Simulation summary

- amorphous Al65Ta35 oxide: r²SCAN+rVV10 (remark: a learned potential made the glass) minimum thermal conductivity at 300 K (Cahill-Pohl model) 1.0 W m⁻¹ K⁻¹, Cahill-Pohl minimum thermal conductivity at high temperature 1.2 W m⁻¹ K⁻¹, longitudinal sound velocity v_l 5.46 km/s, S-wave velocity 3.00 km/s